Calculated properties

[PBEsol] (11-20) WN2 surface [P6422], 12.6 Å film: work function = 5.27 eV
[HSEsol+SOC] BaPt3 [R-3m], (11-20) surface, 6.8 Å film: work function = 3.94 eV